Task: estimate the ωB97M-V/SMD//B3LYP-D4 result for the third transition state in the aqueous cleavage of the Si-P bond of SiF3-PH2 (a cluster model of phosphorus-doped silicon) by HF (3 further explicit waters, etchant at 1 mol/L, associative path; at this point: Si-O forms).
Answer: Wiberg bond index of the Si–P bond to the leaving group 0.57, charge of the central Si in Knizia's intrinsic atomic orbital scheme 1.95 e, IAO charge on the leaving P 0.29 e and Wiberg bond index of the forming Si–O bond 0.03

Task: estimate the ωB97M-V/SMD//B3LYP-D4 result for the first transition state in the aqueous oxidation of the Si-P bond of Si(OH)3-PH2 (a cluster model of phosphorus-doped silicon) by H2O2 (3 further explicit waters, etchant at 1 mol/L, multistep oxidation; at this point: Si-O forms and H transfer).
Answer: Wiberg bond index of the Si–P bond to the leaving group 0.86, charge of the central Si in Knizia's intrinsic atomic orbital scheme 1.60 e, IAO charge on the leaving P -0.23 e and Wiberg bond index of the forming Si–O bond 0.37